DFT results

compound  space group  method  size of the spin moment per cobalt atom with spin-orbit interaction included [μB]
HfCoIrAl  F-43m  r2SCAN  1.43